Task: estimate the hybrid DFT (HSE06) result for the Ge(Se) defect in zinc-blende BeSe [F-43m] (1/27 substitution).
Answer: calculated widest gap near the Fermi level 1.552 eV, calculated gap between filled and empty levels 0.000 eV, net spin moment of the cell 2 μB and largest spin moment on one atom 0.465 μB
Experiment gives undoped BeSe (F-43m) a band gap of 4.0 eV.

Task: estimate the DFT (PBEsol) result for the Li(Zn) defect (site 4 of 5) in ordered Mg0.375Zn0.625S0.625Se0.375 [Pm] (1/10 substitution).
Answer: substitution energy 0.4 eV

Q: What does DFT (r2SCAN) give for the (110) surface of Al2PSb [I-42d] (8.2 Å film)?
A: The electron affinity is 4.2 eV.

Q: What does hybrid DFT (HSE06) give for the S(O) defect in AlLaB2O6 [R-3] (S doping level: 2.38%)?
A: The calculated widest gap near the Fermi level is 6.009 eV and the calculated gap between filled and empty levels is 6.009 eV.

Task: estimate the mTASK result for BaHfP2 [R-3m].
Answer: density of states within about 0.2 eV of the Fermi level 0.040 states/eV per atom

Q: What does DFT (r2SCAN) give for the In4Rh5Mn(110) surface [P4/mmm] (8.9 Å thick film)?
A: The work function is 4.6 eV.

Q: What does MACE-MPA-0 (machine-learned potential) give for LuBiO2 [R-3m]?
A: The formation energy is -2.6 eV/atom.

Task: estimate the OFR2 result for In2BiSe4 [Imma].
Answer: density of states within about 0.4 eV of the Fermi level 0.264 states/eV per atom

Task: estimate the DFT (PBEsol) result for the Ta(Ti) defect in Ti2CaO4 [Cmcm] (1/12 substitution).
Answer: density of states within about 0.4 eV of the Fermi level 0.409 states/eV per atom

Q: What does DFT (PBEsol) give for BiAuSrSe3 [P21/m]?
A: The lattice constant a is 8.218 Å, the lattice constant b is 4.064 Å and the lattice constant c is 9.794 Å.

Task: estimate the DFT (r2SCAN) result for the Bi(P) defect (site 3 of 3) in ordered InP0.5As0.25Sb0.25 [Pmm2] (1/8 substitution).
Answer: substitution energy 0.7 eV

Task: estimate the DFT-LDA result for the InAgAu(110) surface [I4mm] (4.5 Å thick film) (remark: doubtful).
Answer: density of states within about 0.2 eV of the Fermi level 0.534 states/eV per atom